Simulation summary

Formula & System & Method & Remark & Result \\
\hline
amorphous In-Ga-Zn-O (In:Ga:Zn = 5:1:3) & In atom (bonded to 5 O at 2.00 to 2.20 Å), undefected host, quenched structure no. 6 & HSE06 on r2SCAN geometries & such values missed their lab check, which had only other elements; a learned potential made the glass & quadrupole coupling C_Q of ¹¹⁵In -204 MHz \\
amorphous InGaO_x (In/Ga = 2/1) & In atom (bonded to 6 O; 2.75 Å from the defect) at interstitial H (charge +1; as a hydroxyl; nearest metals In at 2.5 Å, In at 2.7 Å, Ga at 2.7 Å, In at 2.7 Å and In at 2.9 Å) & HSE06 on r2SCAN geometries & such values missed their lab check, which had only other elements; a learned potential made the glass & quadrupole coupling C_Q of ¹¹⁵In 148 MHz \\
amorphous InZnO_x (In/Zn = 5/1) & In atom (bonded to 6 O; 2.65 Å from the defect) (the lower in coupling of 2 such) at interstitial H (charge -1; as a hydroxyl; nearest metals Zn at 2.4 Å, In at 2.6 Å, In at 2.6 Å, In at 2.7 Å and In at 2.9 Å) & LAK on r2SCAN geometries & such values missed their lab check, which had only other elements; a learned potential made the glass; metals trap two of the electrons, and in HSE06 such forms are almost never as stable as charge +1; includes a lasting rearrangement of the glass & quadrupole coupling C_Q of ¹¹⁵In -208 MHz \\
amorphous InZnO_x (In/Zn = 2/1) & In atom (bonded to 4 O at 2.04 to 2.09 Å), undefected host, quenched structure no. 7 & r2SCAN & such values missed their lab check, which had only other elements; a learned potential made the glass & quadrupole coupling C_Q of ¹¹⁵In 117 MHz; field-gradient asymmetry η 0.64 \\
amorphous InGaZnO4 quenched at 3 K/ps & In atom (bonded to 6 O; to 5 O without the defect; 2.85 Å from the defect) at interstitial H (charge -1; as a hydroxyl; nearest metals Ga at 2.4 Å, Zn at 2.4 Å, In at 2.5 Å, In at 2.8 Å and Ga at 3.3 Å) & r2SCAN & such values missed their lab check, which had only other elements; a learned potential made the glass; it may ionize in a larger cell; metals trap two of the electrons, and in HSE06 such forms are almost never as stable as charge +1; includes a lasting rearrangement of the glass & quadrupole coupling C_Q of ¹¹⁵In -190 MHz; field-gradient asymmetry η 0.77 \\
amorphous InGaO_x (In/Ga = 1/1) & In atom (bonded to 6 O; 3.43 Å from the defect) at interstitial H (charge -1; as a hydroxyl; nearest metals Ga at 2.4 Å, Ga at 2.6 Å, Ga at 2.6 Å, In at 2.7 Å and In at 3.4 Å) & LAK on r2SCAN geometries & such values missed their lab check, which had only other elements; a learned potential made the glass; metals trap two of the electrons, and in HSE06 such forms are almost never as stable as charge +1 & quadrupole coupling C_Q of ¹¹⁵In 126 MHz \\
amorphous InGaO_x (In/Ga = 3/1) & In atom (bonded to 5 O at 2.05 to 2.30 Å), undefected host, quenched structure no. 6 & HSE06 on r2SCAN geometries & such values missed their lab check, which had only other elements; a learned potential made the glass; the sign means little, as η is near 1 & quadrupole coupling C_Q of ¹¹⁵In -282 MHz \\
amorphous In-Ga-Zn-O (In:Ga:Zn = 3:1:1) & In atom (bonded to 5 O; 3.51 Å from the defect) at an O vacancy (charge +2; the missing O was bonded to 2 In and 1 Ga; nearest metals Ga at 2.1 Å, In at 2.2 Å, In at 2.3 Å, In at 3.2 Å and Zn at 3.3 Å) & r2SCAN & such values missed their lab check, which had only other elements; a learned potential made the glass; includes a lasting rearrangement of the glass & quadrupole coupling C_Q of ¹¹⁵In -255 MHz; field-gradient asymmetry η 0.44 \\
amorphous In-Ga-Zn oxide (In:Ga:Zn = 3:2:1) & In atom (bonded to 6 O; 3.51 Å from the defect) at an O vacancy holding one H (charge +1; as H on metal; the missing O was bonded to 1 In, 1 Ga and 2 Zn; nearest metals Ga at 1.9 Å, Zn at 2.3 Å, In at 2.5 Å, Zn at 2.6 Å and Ga at 3.2 Å) & LAK on r2SCAN geometries & such values missed their lab check, which had only other elements; a learned potential made the glass; includes a lasting rearrangement of the glass & quadrupole coupling C_Q of ¹¹⁵In 104 MHz \\
amorphous In-Ga-Zn oxide (In:Ga:Zn = 1:4:1) & In atom (bonded to 5 O; 3.64 Å from the defect) at an O vacancy (charge 0; the missing O was bonded to 2 Ga; nearest metals Ga at 1.7 Å, Ga at 1.7 Å, Zn at 2.7 Å, Ga at 2.9 Å and Zn at 3.1 Å) & r2SCAN & such values missed their lab check, which had only other elements; a learned potential made the glass & quadrupole coupling C_Q of ¹¹⁵In 126 MHz; field-gradient asymmetry η 0.38 \\
amorphous In-Ga-Zn-O (In:Ga:Zn = 2:3:1) & In atom (with a share of the trapped electrons; neighbours O at 2.17, 2.21, 2.23 and 2.28 Å; nearest metal In at 2.85 Å; 1.71 Å from the defect) at an O vacancy (charge 0; the missing O was bonded to 3 In and 1 Ga; nearest metals In at 1.7 Å, In at 2.3 Å, Ga at 2.5 Å, Ga at 2.8 Å and In at 2.8 Å) & HSE06 on r2SCAN geometries & such values missed their lab check, which had only other elements; a learned potential made the glass & quadrupole coupling C_Q of ¹¹⁵In 293 MHz; field-gradient asymmetry η 0.37 \\
amorphous In-Ga-Zn-O (In:Ga:Zn = 1:2:1) & In atom (bonded to 5 O; 2.97 Å from the defect) at interstitial H (charge +1; as a hydroxyl; nearest metals In at 2.6 Å, Zn at 2.7 Å, In at 2.8 Å, Zn at 2.9 Å and In at 3.0 Å) & LAK on r2SCAN geometries & such values missed their lab check, which had only other elements; a learned potential made the glass; the sign means little, as η is near 1 & quadrupole coupling C_Q of ¹¹⁵In -260 MHz \\
amorphous In-Ga-Zn oxide (In:Ga:Zn = 4:1:1) & In atom (bonded to 6 O; 3.61 Å from the defect) at an O vacancy (charge 0; the missing O was bonded to 3 In and 2 Zn; nearest metals In at 1.5 Å, In at 2.3 Å, In at 2.4 Å, Zn at 2.4 Å and Zn at 2.5 Å) & HSE06 on r2SCAN geometries & such values missed their lab check, which had only other elements; a learned potential made the glass & quadrupole coupling C_Q of ¹¹⁵In 123 MHz \\
amorphous In-Ga-Zn-O (In:Ga:Zn = 2:1:3) & In atom (bonded to 5 O; 2.29 Å from the defect) at an O vacancy (charge +2; the missing O was bonded to 3 In and 1 Zn; nearest metals In at 2.3 Å, In at 2.3 Å, In at 2.4 Å, Zn at 2.8 Å and Zn at 3.3 Å) & LAK on r2SCAN geometries & such values missed their lab check, which had only other elements; a learned potential made the glass & quadrupole coupling C_Q of ¹¹⁵In 274 MHz \\
amorphous InZnO_x (In/Zn = 1/1) & In atom (bonded to 6 O at 2.14 to 2.53 Å), undefected host, quenched structure no. 7 & HSE06 on r2SCAN geometries & such values missed their lab check, which had only other elements; a learned potential made the glass & quadrupole coupling C_Q of ¹¹⁵In 242 MHz \\
amorphous In2O3 & In atom (bonded to 6 O at 2.08 to 2.38 Å), defect-free, quenched sample 6 & r2SCAN & such values missed their lab check, which had only other elements; a learned potential made the glass & quadrupole coupling C_Q of ¹¹⁵In -249 MHz; field-gradient asymmetry η 0.71 \\
amorphous InGaO_x (In/Ga = 1/2) & In atom (neighbours O at 2.05, 2.06, 2.10, 2.18 and 2.27 Å; nearest metal Ga at 3.25 Å; 2.58 Å from the defect) at interstitial H (charge +1; as a hydroxyl; nearest metals Ga at 2.4 Å, In at 2.6 Å, Ga at 3.1 Å, Ga at 3.2 Å and In at 3.2 Å) & HSE06 on r2SCAN geometries & such values missed their lab check, which had only other elements; a learned potential made the glass; includes a lasting rearrangement of the glass & quadrupole coupling C_Q of ¹¹⁵In 229 MHz; field-gradient asymmetry η 0.41 \\
amorphous In-Zn oxide (In:Zn = 1:2) & In atom (bonded to 5 O; 3.18 Å from the defect) at an O vacancy holding two H (charge 0; as two H on metals; the missing O was bonded to 2 In and 2 Zn; nearest metals Zn at 1.9 Å, In at 2.4 Å, Zn at 2.6 Å, In at 2.8 Å and Zn at 3.0 Å) & HSE06 on r2SCAN geometries & such values missed their lab check, which had only other elements; a learned potential made the glass & quadrupole coupling C_Q of ¹¹⁵In 295 MHz \\
amorphous In-Ga-Zn oxide (In:Ga:Zn = 10:1:1) & In atom (bonded to 5 O at 2.05 to 2.19 Å), defect-free, quenched sample 5 & r2SCAN & such values missed their lab check, which had only other elements; a learned potential made the glass; the sign means little, as η is near 1 & quadrupole coupling C_Q of ¹¹⁵In 198 MHz; field-gradient asymmetry η 1 \\
amorphous In-Ga-Zn-O (In:Ga:Zn = 3:1:2) & In atom (bonded to 4 O and 1 H; to 5 O without the defect; 2.16 Å from the defect) at an O vacancy holding one H (charge -1; as H on metal; the missing O was bonded to 3 In; nearest metals In at 1.9 Å, In at 2.2 Å, In at 2.2 Å, Zn at 3.5 Å and Zn at 3.5 Å) & HSE06 on r2SCAN geometries & such values missed their lab check, which had only other elements; a learned potential made the glass; it may ionize in a larger cell; metals trap two of the electrons, and in HSE06 such forms are almost never as stable as charge +1; includes a lasting rearrangement of the glass; the sign means little, as η is near 1 & quadrupole coupling C_Q of ¹¹⁵In -160 MHz \\
amorphous In-Ga-Zn-O (In:Ga:Zn = 2:1:2) & In atom (bonded to 6 O at 2.12 to 2.33 Å), undefected host, quenched structure no. 5 & r2SCAN & such values missed their lab check, which had only other elements; a learned potential made the glass & quadrupole coupling C_Q of ¹¹⁵In -200 MHz; field-gradient asymmetry η 0.47 \\
amorphous In-Ga-Zn-O (In:Ga:Zn = 1:1:4) & In atom (with a share of the trapped electrons; neighbours O at 2.06, 2.09 and 2.13 Å; nearest metal Zn at 2.72 Å; 1.82 Å from the defect) at an O vacancy holding one H (charge -1; as H on metal; the missing O was bonded to 1 In and 2 Zn; nearest metals Zn at 1.6 Å, Zn at 1.8 Å, In at 1.8 Å, Zn at 2.8 Å and In at 2.9 Å) & LAK on r2SCAN geometries & such values missed their lab check, which had only other elements; a learned potential made the glass; metals trap two of the electrons, and in HSE06 such forms are almost never as stable as charge +1 & quadrupole coupling C_Q of ¹¹⁵In -194 MHz; field-gradient asymmetry η 0.67 \\
amorphous InZnO_x (In/Zn = 1/5) & In atom (bonded to 5 O; 3.58 Å from the defect) at an O vacancy (charge +2; the missing O was bonded to 4 Zn; nearest metals Zn at 1.9 Å, Zn at 2.2 Å, Zn at 2.5 Å, Zn at 2.5 Å and Zn at 3.3 Å) & HSE06 on r2SCAN geometries & such values missed their lab check, which had only other elements; a learned potential made the glass & quadrupole coupling C_Q of ¹¹⁵In -177 MHz \\